Calculated properties

At the r2SCAN+rVV10 level, SiMe3(NHSiMe3) adsorbed on bare hexagonal La2O3(0001) (not dissociated, surface concentration 0.83E14 cm-2) shows a minimum N-La distance between adsorbate N and surface La of 3.15 angstrom and a largest adsorption-induced change in Si-N bond length of 0.026 angstrom.